Computed values

Task: estimate the DFT (r2SCAN) result for GdTl2 (No. 65).
Answer: modulus of elasticity in shear 28 GPa and Young's modulus 71 GPa

Task: estimate the DFT (r2SCAN) result for Rb3V5O14 (P31m).
Answer: ρ_calc 3.49 g cm⁻³, signed distance to the hull of all other phases (positive above) -14 meV/atom and E_coh 5.51 eV/atom

Q: What does DFT (r2SCAN) give for VNiGa (No. 99)?
A: The modulus of elasticity in shear is 66 GPa and the Young's modulus is 175 GPa.

Task: estimate the DFT (r2SCAN) result for ScMn6GaGe5 (No. 187).
Answer: largest atomic magnetic moment 2.54 μB, J_s 0.00 T, magnitude of the spin polarisation P at the Fermi energy 0.00 % and energy of the lowest non-ferromagnetic order relative to the ferromagnetic state -10 meV per magnetic atom